Computed values

Co<sub>4</sub>Cu<sub>2</sub>Ni (R3m), (11-20)-oriented surface, film 6.1 angstroms in thickness by r2SCAN+rVV10 → work function φ 4.5 eV
C<sub>2</sub>OTi<sub>4</sub> (C2/m), (001)-oriented surface, film 4.6 angstroms in thickness by DFT-r2SCAN → work function φ 4.7 eV
LaAsS (Pnma), (010) surface, 3.9 Å film by DFT-r2SCAN (remark: doubtful) → work function φ 4.9 eV
ordered Sn<sub>0.75</sub>Ge<sub>0.25</sub>SSe, As<sub>S</sub> defect (site 3 of 4) in a sheet, 1/12 substitution by optPBE-vdW → work function φ 6.2 eV